HSE06 + transition-state theory with a kT/h prefactor predicts that a threefold-coordinated Si with two C and one O neighbours near the SiO₂/3C-SiC(001) interface (0.7 Å into the 3C-SiC from interface 1, total charge 0, reaction: Si• + H2 → Si-H + H) (remark: one path at one site in one model; this method missed its lab check) has a log10 of the zero-point-corrected forward rate per second (at 125 °C) of 5.5 and a log10 of the zero-point-corrected forward rate per second (at 400 °C) of 8.7.
harmonic transition-state theory on RPBE//rev-vdW-DF2 predicts that the reaction AlH3(N(CH3)3)* → AlH2(N(CH3)3)* + H* on Al-terminated Al3Ta(110) precovered with 17.9 Ta per nm² (1.4 nm² cell) (remark: no saddle, as the path falls straight to the products; may be too fast, as any rise to the separated fragments isn't counted) has a log10 of the reaction probability per collision from the gas (300 °C) of 0.0.
r²SCAN ΔSCF on r²SCAN+rVV10 geometries gives a surface Hf atom (bonded to 3 O and 4 F, and to S of the adsorbate; 2.1 Å below the adsorbate-free surface's top heavy atom) beside intact adsorbed BuSH on fluorinated (-111) facet of m-HfO₂ (θ_F = 18.3 nm⁻²) (coverage 0.76 per nm²) (remark: its lab check passed, but had no case like this; the surface is metastable, as it has a lower form; a bond of the surface opens; less sure, as electrons probably drifted into a level that the hole pulls down; less sure for a transition metal in a compound) a core-level Hf 4f7/2 binding-energy shift (relative to the substrate's own line) of 0.82 eV and a final-state (screening) part of the Hf 4f7/2 shift (relative to the substrate's own line) of 0.06 eV.
r²SCAN-D4/SMD//B3LYP-D4 gives the aqueous cleavage of the Si-Br bond of Si(SiH3)3-Br (a cluster model of silicon after a halogen's etch) by HO2⁻ (keeping its O-O bond) (3 further explicit waters, etchant at 1 mol/L, associative path) (remark: this method missed its lab check; the change with temperature is unreliable; rough, as its top isn't a saddle) a log10 of the Eyring rate per bond in s⁻¹ (80 °C, 1 mol/L of etchant) of 8.7.
r²SCAN with HSE06 band edges predicts that Li on a lattice site (Li_Ge) in Ge (in the growth that favours it most, with chemical potentials relative to the elements of -0.6 eV for Li and 0 eV for Ge) (remark: an unsure finite-size correction; not checked against measurements) has a formation energy with Fermi level at valence band top (charge -2) of 3.13 eV, a formation energy with Fermi level at valence band top (charge -3) of 3.69 eV and a formation energy with Fermi level in mid gap of 2.37 eV.
r²SCAN+rVV10 with HSE06 band edges gives a Ti interstitial defect (Tiᵢ) in rhombohedral Bi₂Te₃ (remark: a lower state may be missing; spin-orbit coupling matters here, and is left out; less sure for a partly filled d or f shell; a charge may not be stable; this method missed its lab check) a transition level above valence band (+4/+3) of 0.09 eV and a transition level below conduction band (+4/+3) of 0.76 eV.
r²SCAN on HSE06 geometries gives an As–Mg defect pair (As_C–Mg_C) in C [Fd-3m, cubic] (charge 0, spin 1/2, about C3v symmetry, nucleus: C with 4 C at 1.54 to 1.57 Å, 3.4 Å from the atom with the most spin, mean of 3 alike) a net spin on the atom (in its Voronoi cell) of 0.007 electrons.
r²SCAN gives NaCl-type GaN with 4.17% Sr and 4.17% Hf substitution on the cation sublattice (stress-free, one quasi-random Ga44Sr2Hf2N48 cell) (remark: the same calculation in r2SCAN+rVV10 missed its lab check) an energy relative to the wurtzite phase of 817.0 meV per formula unit.